Simulation summary

Compound, Symmetry, Functional, Density of states within about 0.4 eV of the Fermi level [states/eV per atom]
Si4Ge3Sn, "P3m1, trigonal", GFN1-xTB (tight binding), 0.125